Computed values

zinc blende GaP [F-43m], N_P defect, neutral, 1e20 defects/cm³ / r2SCAN + T-matrix and Boltzmann transport (remark: this method missed its lab check) / mean phonon scattering rate at 0.5 THz due solely to defect-induced IFC changes: 0.00092 ns⁻¹ / mean phonon scattering rate at 1 THz due solely to defect-induced IFC changes: 0.022 ns⁻¹ / mean phonon scattering rate at 1.5 THz due solely to defect-induced IFC changes: 0.21 ns⁻¹ / mean phonon scattering rate at 2 THz due solely to defect-induced IFC changes: 1.3 ns⁻¹ / mean phonon scattering rate at 3 THz due solely to defect-induced IFC changes: 22 ns⁻¹
aqueous reaction Si(NH₂)₂(OH)-NHSiH₃ + OH⁻ (Si–N scission, SiN_x cluster model), no further explicit waters, etchant at 1 mol/L, associative path / LC-ωPBE-D3(BJ)/SMD//B3LYP-D4 (remark: this method missed its lab check; the change with temperature is unreliable; with so few waters the separated reactants lie too high, so the etchant seems too reactive; ωB97M-V's Si-N barriers are far below those from measured etch rates) / log10 of the Eyring rate constant per bond (s⁻¹) at 80 °C and 1 M etchant: 1.2